Computed values

formula; space group; method; result
Hf-In compound Hf2In5; P4/mbm; r²SCAN; bulk modulus B 82 GPa
Zn2(OH)3Cl; Pnma; HSE; "calculated Eg (direct) 4.77 eV; calculated electronic band gap Eg with SOC included 4.76 eV"